First-principles data

silylation channel of the gas-phase WO2Cl2 + SiHCl3 reaction leading to WO2(SiCl3)Cl + HCl / ωB97X-D3(BJ) / entropy change of the reaction at 298 K and 1 bar: -9.2 J/(mol K) / zero-point vibrational energy contribution to the heat of reaction: -7.2 kJ mol⁻¹
zinc-blende silicon carbide, Co incorporated on the Si sublattice (Co_Si), q = +1 / r²SCAN + T-matrix (remark: not checked against measurements; the defect's scattering is probably a little low; a charged defect's resonance can depend on the cell's size) / lowest phonon scattering resonance frequency (sharp or broad) from phase-shift analysis: 7.0 THz
baddeleyite-type hafnium oxide, P incorporated on the O sublattice (P_O), O_3c site, defect charge -1, off-site relaxation of P, n_def = 1×10²⁰ cm⁻³, without scattering by free carriers / PBEsol (partly with r²SCAN force constants) + T-matrix and Boltzmann transport (remark: the same calculation in r2SCAN missed its lab check on dopants that give free carriers; the defect's scattering is probably a little low; the host's anharmonic force constants fit less well than usual) / mode-averaged phonon-defect scattering rate at ν = 1.5 THz: 6.5 ns⁻¹ / mode-averaged phonon-defect scattering rate at ν = 2 THz: 40 ns⁻¹ / mode-averaged phonon-defect scattering rate at ν = 3 THz: 76 ns⁻¹ / mode-averaged phonon-defect scattering rate at ν = 4 THz: 76 ns⁻¹ / mode-averaged phonon-defect scattering rate at ν = 6 THz: 120 ns⁻¹ / mode-averaged phonon-defect scattering rate at ν = 8 THz: 140 ns⁻¹
gas-phase dissociative ionization e⁻ + BMe2(SiMe3) → BMe(SiMe3)⁺ + CH3 + 2 e⁻ / ωB97M-V//ωB97X-D3(BJ) (remark: not checked against measurements) / thermodynamic threshold (T = 0 K): 10.13 eV
P21/c monoclinic phase of ZrO2 with Ge dopants on 6.25% of cation sites and Ti co-dopants on 6.25%, stress-free, Zr28Ge2Ti2O64 SQS supercell, one configuration / r²SCAN+rVV10 / Z*(Ge), mean: 4.42 e / Z*(Zr), mean: 5.31 e / Z*(Ti), mean: 5.35 e / Z*(O), mean: -2.63 e
V_N + H near the Si2N2O/Si(001) interface, in the silicon, 0.2 Å away from interface 1 / HISS (remark: one site in one model; the defect moves or rebonds away from this site; not checked against measurements) / energy required to remove the H atom to a free neutral atom at fixed defect charge +1: 2.03 eV
aqueous conversion of [Sb(H2PO4)2(OH)(H2O)] (seesaw, singlet, ligand bound by 2 phosphoryl O, protonated at phosphoryl O ×4) to [Sb(H2PO4)2(OH)(H2O)2] (square pyramidal, singlet, ligand bound by 2 phosphoryl O, protonated at phosphoryl O ×4), balanced by liquid water; ligand, in any protonation state: phosphate / ωB97M-V/SMD//B3LYP-D4 with no outer waters (remark: not checked against measurements) / Gibbs energy change under standard-state conditions at 25 °C: 1.9 kJ mol⁻¹
aqueous-phase reaction of F⁻/NH4⁺ with the low-k OSG model cluster Si(CH3)(OH)2–OSi(OH)3 that breaks the Si–O bond, associative reaction path, 1 M etchant as a preformed complex, 3 added explicit waters / ωB97M-V/SMD//B3LYP-D4 (remark: this method missed its lab check) / free energy of the pre-reaction complex with respect to the isolated reactants at 25 °C: 4.0 kJ mol⁻¹ / free energy of the Si–F bond-forming transition state TS1 relative to the isolated reactants at 25 °C: 48.8 kJ mol⁻¹ / ΔG(separated reactants → intermediate adduct) at 25 °C: 39.9 kJ mol⁻¹ / relative free energy of TS2 at 25 °C (Si-O cleavage, separated reactants taken as zero): 58.3 kJ mol⁻¹ / ΔG of the product complex vs. separated reactants (25 °C): 30.9 kJ mol⁻¹